Calculated properties

| Formula | System | Theory | Remark | Result |
|---|---|---|---|---|
| a-Al₂O₃ with a surface OH coverage of 7.2 per nm² | reaction [C8H18O3P]* + Mo(CO)6 → [C8H18O3P]Mo(CO)5* + CO at a full inhibitor layer of octylphosphonic acid (bound by OctPO3H2 → OctPO3H2*; 4.5 per nm²), less one molecule per cell,, cell footprint 1.11 nm² | optB88-vdW//r2SCAN+rVV10 | not checked against measurements; one patch of a glass that a learned potential made; the reference layer relaxed to a lower form; the slab has a lower form | transition-state level, with the zero of energy at the separated reactants 0.94 eV; activation barrier relative to the adsorbed state 1.77 eV; energy change of reaction from isolated reactants to adsorbed products 0.87 eV; reaction energy from the separated reactants to the separated products 0.19 eV |
| clean TiN(100) | reaction Mo(CO)6 → Mo(CO)5* + CO* at a full inhibitor layer of methanethiol (bound by MeSH → CH3S* + ½ H2; 6.2 per nm²), less one molecule per cell,, cell footprint 1.78 nm² | optB88-vdW//r2SCAN+rVV10 | not checked against measurements | transition-state level, with the zero of energy at the separated reactants 1.02 eV; activation barrier relative to the adsorbed state 1.51 eV; ΔETS, inhibited minus uninhibited surface, each at its best site 1.84 eV; energy change of reaction from isolated reactants to adsorbed products 0.21 eV |
| Cu(111) (clean surface) | reaction [C4H9S]* + SiH2(NEt2)2 → NEt2* + [C4H9S]SiH2(NEt2) (SiH2(NEt2)2 = bis(diethylamino)silane) at a full inhibitor layer of butanethiol (bound by BuSH → C4H9S* + ½ H2; 6.1 per nm²), cell footprint 1.48 nm² | optB88-vdW//r2SCAN+rVV10 | not checked against measurements; a surface atom is drawn up, over an unknown barrier; from a constrained structure, not a true saddle | transition-state level, with the zero of energy at the separated reactants 2.35 eV; activation barrier relative to the adsorbed state 3.05 eV |
| bare Mo(110) | reaction MoO2Cl2 → MoO2Cl2* (between the inhibitors) at a full inhibitor layer of 1-octanethiol (bound by OctSH → C8H17S* + ½ H2; 5.9 per nm²), less one molecule per cell,, 1.54 nm² cell | rev-vdW-DF2//r2SCAN+rVV10 | not checked against measurements; the reference layer relaxed to a lower form; the top may be a constrained point on the way into the layer | transition-state level, with the zero of energy at the separated reactants -0.11 eV; activation barrier relative to the adsorbed state 0.50 eV |
| a-Si₃N₄ slab terminated by NH₂ (4.3 nm⁻²) and NH (4.3 nm⁻²) | reaction N-H* + HfCl4 → N-HfCl3* + HCl at a full inhibitor layer of phenol (bound by phenol → C6H5O* + H*; 1.7 per nm²), less one molecule per cell,, cell footprint 1.16 nm² | ωB97M-V//r2SCAN+rVV10 | not checked against measurements; its edge-sharing tetrahedra may be unusually reactive; one patch of a glass that a learned potential made; the slab has a lower form | transition-state level, with the zero of energy at the separated reactants -1.83 eV; activation barrier relative to the adsorbed state 0.32 eV; ΔETS, inhibited minus uninhibited surface, each at its best site -0.50 eV; reaction energy from the separated reactants to the separated products -1.05 eV |
| bare Ru(0001) | reaction [C4H9S]* + AlH3(NMe3) → H* + [C4H9S]AlH2(NMe3) (AlH3(NMe3) = trihydrido(trimethylamine)aluminium) at a full inhibitor layer of butanethiol (bound by BuSH → C4H9S* + ½ H2; 5.7 per nm²), 1.57 nm² cell | optB88-vdW//r2SCAN+rVV10 | not checked against measurements; from a constrained structure, not a true saddle; other bonds change too; the top may be a constrained point on the way into the layer | transition-state level, with the zero of energy at the separated reactants 1.98 eV |
| a-SiO₂ with a surface OH coverage of 4.1 per nm² | reaction O-H* + AlH3(NMe3) → O-AlH2(NMe3)* + H2 (AlH3(NMe3) = trihydrido(trimethylamine)aluminium) at a full inhibitor layer of (dimethylamino)trimethylsilane (bound by SiMe3(NMe2) + H* → SiC3H9* + C2H7N; 2.8 per nm²), cell footprint 1.45 nm² | ωB97M-V//r2SCAN+rVV10 | not checked against measurements; one patch of a glass that a learned potential made; the slab has a lower form | transition-state level, with the zero of energy at the separated reactants 0.73 eV; activation barrier relative to the adsorbed state 1.24 eV; ΔETS, inhibited minus uninhibited surface, each at its best site 1.30 eV; energy change of reaction from isolated reactants to adsorbed products -1.03 eV; reaction energy from the separated reactants to the separated products -0.90 eV |
| amorphous WO₃ with 4.1 OH per nm² (a model of tungsten's native oxide) on which MoOCl₄ has reacted with a surface O-H* to give O-MoOCl₃* and HCl | reaction MoOCl3* + H2 → MoHCl3(OH)*, cell footprint 1.46 nm² | HSE06-D3(BJ)//r2SCAN+rVV10 | not checked against measurements; one patch of a glass that a learned potential made; the precursor's own reaction is doubtful | transition-state level, with the zero of energy at the separated reactants 2.09 eV; energy change of reaction from isolated reactants to adsorbed products 0.41 eV |
| W(110) surface covered by half a monolayer of oxygen on triply coordinated sites in a (2×1) pattern | reaction HfCl4 → HfCl3* + Cl* at a full inhibitor layer of butanethiol (bound by BuSH → C4H9S* + ½ H2; 5.3 per nm²), cell footprint 1.70 nm² | rev-vdW-DF2//r2SCAN+rVV10 | not checked against measurements; from a constrained structure, not a true saddle | transition-state level, with the zero of energy at the separated reactants 4.51 eV; activation barrier relative to the adsorbed state 4.84 eV |
| OH-covered wurtzite CoO(0001) (5.7 bridging OH/nm²) as a model for the native oxide on Co | reaction MoCl5 → MoCl4* + Cl* at a full inhibitor layer of butylphosphonic acid (bound by BuPO3H2 → PC4H10O3* + H*; 2.8 per nm²), less one molecule per cell,, cell footprint 1.40 nm² | rev-vdW-DF2//r2SCAN+rVV10 | not checked against measurements; from a constrained structure, not a true saddle; its electronic state is in doubt; this method nearly closes the oxide's gap | transition-state level, with the zero of energy at the separated reactants -1.58 eV; activation barrier relative to the adsorbed state 0.07 eV; ΔETS, inhibited minus uninhibited surface, each at its best site 2.14 eV |
| bare cubic TaN(100), distorted | reaction [C2H5O]* + Hf(NMe2)4 → NMe2* + [C2H5O]Hf(NMe2)3 (Hf(NMe2)4 = tetrakis(dimethylamido)hafnium) at a full inhibitor layer of ethanol (bound by EtOH → C2H5O* + ½ H2; 7.8 per nm²), less one molecule per cell,, cell footprint 1.54 nm² | rev-vdW-DF2//r2SCAN+rVV10 | not checked against measurements; a structure isn't fully relaxed; from a constrained structure, not a true saddle; its electronic state is in doubt; the ideal slab's distortion is peculiar to this cell | transition-state level, with the zero of energy at the separated reactants 4.55 eV; activation barrier relative to the adsorbed state 5.13 eV |
| a-HfO₂ with a surface OH coverage of 6.7 per nm² | reaction O-H* + Hf(NMe2)4 → O-Hf(NMe2)3* + HNMe2 (Hf(NMe2)4 = tetrakis(dimethylamido)hafnium) at a full inhibitor layer of p-toluidine (bound by toluidine + OH* → C7H8N* + H2O; 4.2 per nm²), less one molecule per cell,, cell footprint 1.19 nm² | optB88-vdW//r2SCAN+rVV10 | not checked against measurements; from a constrained structure, not a true saddle; one patch of a glass that a learned potential made | transition-state level, with the zero of energy at the separated reactants 1.77 eV; activation barrier relative to the adsorbed state 2.94 eV; ΔETS, inhibited minus uninhibited surface, each at its best site 3.78 eV |